At the PBE level, Ga2AlPAs2 (P3m1) (remark: doubtful) shows a mean electronic dielectric constant ε$_∞$ of 11.53.